{"formula": "potassium manganese arsenide (KMnAs)", "sg": "P4/nmm", "case": "at 4.5 GPa", "xc": "GGA-PBEsol", "mean density of states in a window of roughly ±0.2 eV centred on EF [states/eV per atom]": 0.536, "degree of spin polarisation around EF [%]": 12.27, "VRH shear modulus G [GPa]": 22.72, "Hill Young's modulus EH [GPa]": 59.05, "c11 [GPa]": 91.73, "c12 [GPa]": 66.86}
{"formula": "V-Cr-Mo compound V₈CrMo", "sg": "C2/m", "xc": "SG4", "mean density of states in a window of roughly ±0.2 eV centred on EF [states/eV per atom]": 1.411}
{"formula": "Pd-Ag-Ga compound Pd₄AgGa", "sg": "Cmmm", "xc": "r2SCAN+rVV10", "mean density of states in a window of roughly ±0.2 eV centred on EF [states/eV per atom]": 0.333}
{"formula": "cerium platinum rhodium boride (Ce₂PtRh₅B₂)", "sg": "I4/mmm", "xc": "r²SCAN", "mean density of states in a window of roughly ±0.2 eV centred on EF [states/eV per atom]": 2.172, "degree of spin polarisation around EF [%]": 91.52, "largest on-site spin moment [μB]": 0.463}
{"formula": "VCo2", "sg": "Immm", "case": "on the lattice of VPt2", "xc": "PBEsol+SOC", "remark": "doubtful", "mean density of states in a window of roughly ±0.2 eV centred on EF [states/eV per atom]": 1.712, "largest on-site spin moment [μB]": 1.427, "maximum absolute m_orb over all atomic sites [μB]": 0.092}
{"formula": "Cu2SnSTe2", "sg": "P3m1", "xc": "GGA-PBEsol", "remark": "doubtful", "mean density of states in a window of roughly ±0.2 eV centred on EF [states/eV per atom]": 0.610}
{"formula": "ordered W₁.₅Mo₀.₅Si", "sg": "Fmm2", "case": "in the Ta₃MoSi₂ lattice", "xc": "TM", "mean density of states in a window of roughly ±0.2 eV centred on EF [states/eV per atom]": 0.676}
{"formula": "Nb-Mo-Ni compound Nb₂MoNi", "sg": "P4/mmm", "xc": "r²SCAN", "mean density of states in a window of roughly ±0.2 eV centred on EF [states/eV per atom]": 0.927}
{"formula": "Ni-Pt-Cu compound Ni₃Pt₄Cu", "sg": "P4/mmm", "xc": "LDA", "mean density of states in a window of roughly ±0.2 eV centred on EF [states/eV per atom]": 1.520, "degree of spin polarisation around EF [%]": -30.75, "largest on-site spin moment [μB]": 0.609}
{"formula": "TiAu2", "sg": "I4/mmm", "case": "+3.6% shear strain between [100] and [001]", "xc": "GGA-PBEsol", "mean density of states in a window of roughly ±0.2 eV centred on EF [states/eV per atom]": 0.619, "Fermi-surface average of vF [10⁵ m/s]": 2.008, "degree of spin polarisation around EF [%]": 28.64, "largest on-site spin moment [μB]": 0.219, "E_strain [meV per atom]": 5.381, "shear stress [GPa]": 2.910}
{"formula": "NbCuAl", "sg": "Imma", "case": "on the lattice of ZrCuAl", "xc": "r²SCAN", "remark": "doubtful: two programs disagree under PBEsol", "mean density of states in a window of roughly ±0.2 eV centred on EF [states/eV per atom]": 0.557}
{"formula": "manganese cobalt germanide (MnCo₂Ge)", "sg": "Fm3̄m", "xc": "BLYP", "mean density of states in a window of roughly ±0.2 eV centred on EF [states/eV per atom]": 0.361, "Fermi-surface average of vF [10⁵ m/s]": 4.811, "degree of spin polarisation around EF [%]": 80.99, "largest on-site spin moment [μB]": 3.039, "expt.": "ordered moment 3.61 μB (for Mn, spin moment, neutron scattering)"}
{"formula": "C₃Ge₂Si₄Sn", "sg": "Imm2", "case": "+1% biaxial strain parallel to (100), zero out-of-plane strain", "xc": "GFN1-xTB (tight binding)", "mean density of states in a window of roughly ±0.2 eV centred on EF [states/eV per atom]": 0.155, "E_strain [meV per atom]": 1.617, "mean in-plane stress (negative in compression) [GPa]": 1.473}
{"formula": "Cu-Zn compound Cu₄Zn₃", "sg": "Immm", "case": "at 2.5 GPa", "xc": "r2SCAN+rVV10", "mean density of states in a window of roughly ±0.2 eV centred on EF [states/eV per atom]": 0.253}
{"formula": "Mo-Ru compound MoRu₈", "sg": "I4/mmm", "xc": "HISS", "mean density of states in a window of roughly ±0.2 eV centred on EF [states/eV per atom]": 0.803}
{"formula": "Co-Pd-Pt compound CoPd₃Pt₃", "sg": "R3m", "case": "in the CoPd₃Ni₃ lattice", "xc": "GGA-PBEsol", "mean density of states in a window of roughly ±0.2 eV centred on EF [states/eV per atom]": 1.284, "degree of spin polarisation around EF [%]": -0.69, "largest on-site spin moment [μB]": 1.742}